DFT results

Crystal, System, Theory, Remark, Result
anatase O2Ti, "Fe at the Ti position, charge -2, spin 2, about D2d symmetry, nucleus: Ti with 6 O at 1.87 to 2.02 Å, 3.02 Å from the atom with the most spin, mean of 4 alike", HSE06, hardly checked against measurements for such a metal, "⁴⁷Ti isotropic hyperfine coupling constant -0.38 MHz; axial component of the ⁴⁷Ti hyperfine tensor, (A∥ − a_iso)/2 -0.20 MHz"
monoclinic HfO2, "Ti at the Hf position, charge -1, spin 1/2, about C1 symmetry, nucleus: Ti with 7 O at 2.03 to 2.32 Å, part of the defect and with the most spin", HSE06, "transition-metal guests' couplings missed their lab check; much of the isotropic part may be the PAW potential's error; the orbital term is left out, and may be large", ⁴⁷Ti isotropic hyperfine coupling constant 43.4 MHz
4H-CSi, "Si-site vacancy adjacent to Ti at the Si position, 4H polytype, charge -3, spin 1/2, on the hexagonal site of Si and the quasi-cubic site of Si, about C1 symmetry, nucleus: Ti with 4 C at 1.85 to 2.19 Å, part of the defect, 4.32 Å from the atom with the most spin", HSE06, transition-metal guests' couplings missed their lab check, "⁴⁷Ti isotropic hyperfine coupling constant 0.11 MHz; axial component of the ⁴⁷Ti hyperfine tensor, (A∥ − a_iso)/2 -0.19 MHz"
tetragonal O3SrTi, "Cu at the Ti position, charge -2, spin 1/2, about C1 symmetry, nucleus: Ti with 6 O at 1.86 to 2.06 Å, 3.84 Å from the atom with the most spin, mean of 2 alike", r2SCAN on HSE06 geometries, hardly checked against measurements for such a metal; some of the distortion may be the host's own; in a test radical the isotropic part was over 25% off the all-electron value, "⁴⁷Ti isotropic hyperfine coupling constant -8.58 MHz; axial component of the ⁴⁷Ti hyperfine tensor, (A∥ − a_iso)/2 -1.10 MHz"